rev-vdW-DF2 gives the HCOOH* → HCOO* + H* step on the (10-15) facet of Ru precovered with 1.2 DMBD per nm² (1.69 nm² cell, dmbd: 2,3-dimethylbutadiene) (remark: this method missed its lab check on clean surfaces' barriers; the clean surface's cell may differ in width) an energy of the transition state less that on the clean surface, both relative to the gas of -0.04 eV.
r2SCAN+rVV10//rev-vdW-DF2 gives the reaction Ir(C2H4)2(acac)* → Ir(CH3C(O)CC(CH3)O)(C2H4)2* + H* on Ir(111) precovered with 6.2 CH3 per nm² (1.61 nm² cell, acac: acetylacetonate) (remark: the same calculation in rev-vdW-DF2 missed its lab check on clean surfaces' barriers; it binds differently on the clean surface) an energy of the transition state less that on the clean surface, both relative to the gas of 2.37 eV.
optB88-vdW//rev-vdW-DF2 predicts that CH3CH2OH* dissociation to CH3CHOH* and H* on the Rh(111) surface with 1.9 preadsorbed EtCp ligands per nm² (periodic surface cell of 1.57 square nanometres) (remark: the same calculation in rev-vdW-DF2 missed its lab check on clean surfaces' barriers; it binds differently on the clean surface; the clean surface's cell may differ in width) has an energy of the transition state less that on the clean surface, both relative to the gas of 0.13 eV.
RPBE//rev-vdW-DF2 predicts that the dissociation of adsorbed SiH(CH3)3 into adsorbed Si(CH3)3 and H on CH3-precovered Mo(110) (7.1 CH3 per nm²) (periodic surface cell of 1.12 square nanometres) (remark: the clean surface's value is doubtful) has an energy of the transition state less that on the clean surface, both relative to the gas of 0.96 eV.
rev-vdW-DF2 gives the reaction SiH3N(CH3)2* → N(CH3)2* + SiH3* on Si-terminated Mo3Si(110) precovered with 8.9 Cl per nm² (1.35 nm² cell) (remark: this method missed its lab check on clean surfaces' barriers; the surface itself rearranges; the layer rearranges into a higher form than its reference, and a lower one may exist; it binds differently on the clean surface) an energy of the transition state less that on the clean surface, both relative to the gas of 3.26 eV.
rev-vdW-DF2 gives the surface reaction WO2Cl2_ad → WO2Cl_ad + Cl_ad on Si-terminated WSi2(112) (tetragonal phase) in the presence of 12.9 coadsorbed O per nm² (periodic surface cell of 1.24 square nanometres) (remark: this method missed its lab check on clean surfaces' barriers; the surface itself rearranges; may include a further rebuilding of the surface; it binds differently on the clean surface) an energy of the transition state less that on the clean surface, both relative to the gas of 2.21 eV.